(101)-oriented alpha-cristobalite SiO2 with 4.9 Q3 Si-OH surface sites per nm², band of the Si-O stretch of OH bonded to Si (mixed with the motion of the slab's own bonds; one mode per cell) at the reacting site after the step O-HfCl3* + NH3 → O-HfCl2(NH2)* + HCl (earlier: HfCl4 binds at O-H and loses Cl as HCl), 1.6 nm² cell
functional: rev-vdW-DF2
remark: the product may have lower forms
mean bond distance of the stretching bonds: 1.624 Å

otherwise H-passivated (110) surface of Si, band of the Si-Si stretch of SiH3 bonded to Si (mixed with the Ge-Si stretch of SiH2 bonded to Ge and Si; one mode per cell) at the reacting site after the step Si2H6(g) → Si2H5* + H* (at two bonded surface atoms (bare Ge and bare Ge)), 1.3 nm² cell
functional: r2SCAN+rVV10
remark: the product may have lower forms
mean bond distance of the stretching bonds: 2.339 Å
Cartesian interatomic force constant along the bond: 9.5 eV/Å²
contribution of the assigned motion to the band: 65 %